Computed values

Task: estimate the r2SCAN+rVV10 result for octafluorocyclobutane adsorbed on GaN(0001), with NH2 on three in four of the top Ga atoms and NH3 on the rest (adsorbed without dissociation, 0.95/nm²) (remark: not checked against measurements; the slab has an unscreened polarization field).
Answer: adsorption energy, negative when adsorption is favourable -0.40 eV

Q: What does r2SCAN+rVV10//rev-vdW-DF2 give for (CH₃)₃CNH₂ adsorbed on Ir(111) with a precoverage of 7.8 CO nm⁻² (1.03 nm² of surface per periodic cell) (remark: the same calculation in rev-vdW-DF2 missed its lab check on clean surfaces; the layer rearranges into a higher form than its reference, and a lower one may exist)?
A: The surface binding energy of the adsorbate, Eb (negative if bound) is -1.17 eV and the coverage-induced change in adsorption energy from the clean surface (positive if weaker) is 0.66 eV.

Task: estimate the optB88-vdW//rev-vdW-DF2 result for Mo(CO)₆ adsorbed on the Mo(321) surface precovered with 10.8 × 10^14 H atoms/cm² (1.67 nm² of surface per periodic cell) (remark: the same calculation in rev-vdW-DF2 missed its lab check on clean surfaces; it may split as it lands).
Answer: surface binding energy of the adsorbate, Eb (negative if bound) -3.09 eV

Task: estimate the r2SCAN+rVV10//rev-vdW-DF2 result for SiH₃Cl on Si-terminated C54 TiSi₂(111) with preadsorbed CH₃ (10.3 nm⁻²) (1.36 nm² of surface per periodic cell) (remark: the same calculation in rev-vdW-DF2 missed its lab check on clean surfaces; the surface itself rearranges; the layer rearranges into a lower form than its reference; the layer has a lower arrangement that the search missed; may include a further rebuilding of the surface).
Answer: surface binding energy of the adsorbate, Eb (negative if bound) -0.30 eV

Task: estimate the RPBE//rev-vdW-DF2 result for SiH₄ on nickel-terminated δ-Ni₂Si(100) (axes b < a < c) with a pre-existing CH₂CHCH₂ coverage of 2.9 per nm² (1.05 nm² of surface per periodic cell) (remark: the same calculation in rev-vdW-DF2 missed its lab check on clean surfaces; the layer rearranges into a higher form than its reference, and a lower one may exist).
Answer: surface binding energy of the adsorbate, Eb (negative if bound) -0.45 eV and coverage-induced change in adsorption energy from the clean surface (positive if weaker) 0.65 eV

Q: What does HSE06-D3//r2SCAN+rVV10 give for AlEt3 adsorbed on bare bixbyite In2O3(111) (adsorbed without dissociation, 0.56/nm²) (remark: not checked against measurements; counts from the monomer, though the vapour can be largely dimers; at best metastable, as a reacted form is lower in r2SCAN+rVV10)?
A: The adsorption energy, negative when adsorption is favourable is -2.70 eV.

Task: estimate the rev-vdW-DF2 result for CH3OH adsorbed on Rh(211) precovered with 2.8 CH2CHCH2 per nm² (1.07 nm² cell) (remark: this method missed its lab check on clean surfaces).
Answer: surface binding energy of the adsorbate, Eb (negative if bound) -0.62 eV and coverage-induced change in adsorption energy from the clean surface (positive if weaker) 0.20 eV

Task: estimate the optB88-vdW//rev-vdW-DF2 result for AlF surface species on a NiAl(100) slab with aluminum termination (remark: the same calculation in rev-vdW-DF2 missed its lab check).
Answer: surface binding energy of the adsorbate, Eb (negative if bound) -2.43 eV and E_form (ref. Al(s), HF(g), H₂(g)) -2.58 eV

Q: What does optB88-vdW//rev-vdW-DF2 give for Rh(CH2CHCH2)(CO)2 adsorbed on Si-terminated MnP-type RhSi(011) (axes b < a < c) precovered with 3.8 N(CH3)2 per nm² (1.58 nm² of surface per periodic cell) (remark: the same calculation in rev-vdW-DF2 missed its lab check on clean surfaces)?
A: The surface binding energy of the adsorbate, Eb (negative if bound) is -2.15 eV and the coverage-induced change in adsorption energy from the clean surface (positive if weaker) is 0.58 eV.

Task: estimate the RPBE//rev-vdW-DF2 result for cyclohexa-1,3-diene on Ru(0001) pre-covered with CH₂CHCHCH₂ at 2.0 per nm² (1.02 nm² cell, chd: 1,3-cyclohexadiene) (remark: the same calculation in rev-vdW-DF2 missed its lab check on clean surfaces).
Answer: surface binding energy of the adsorbate, Eb (negative if bound) -0.01 eV and coverage-induced change in adsorption energy from the clean surface (positive if weaker) 0.71 eV

Task: estimate the RPBE result for O2 adsorbed on Pt(111), with a quarter layer of O in fcc hollows (2×2) (coverage 0.94 per nm², intact) (remark: not checked against measurements).
Answer: adsorption energy, negative when adsorption is favourable 0.05 eV

Task: estimate the vdW-DF2 result for NH2 adsorbed on bare Nb(110) (coverage 0.81 per nm², intact) (remark: the same calculation in r2SCAN+rVV10 missed its lab check).
Answer: adsorption energy, negative when adsorption is favourable -3.43 eV